r2SCAN gives KYbS2 (R-3m) a K-site Vzz of -2.02 ×10²¹ V/m², an electric field gradient asymmetry η at the potassium nucleus of 0.00, a K quadrupolar coupling constant CQ (absolute value) of 2.95 MHz, a frequency of the uppermost K NQR line of 1.48 MHz, a S-site Vzz of 1.66 ×10²¹ V/m² and an electric field gradient asymmetry η at the sulfur nucleus of 0.06.

r2SCAN predicts that Sr2Ir (C2/m) has a real dielectric function ε1(633 nm) of 1.6 and an ε″(633 nm) of 11.

r2SCAN gives Fe5Pd6Au (Immm) a density of electronic states at εF of 0.55 per eV per atom.

r2SCAN gives VW4Ir5 (P4/mmm) (remark: metallic, and in good metals electrons carry most of the heat) a K/μ of 1.77, a longitudinal wave speed cL of 5.51 km/s, a vt of 3.13 km/s, a Debye sound velocity vD of 3.48 km/s, a Debye temperature TD of 424 K and a κ_min of 1.1 W/m·K.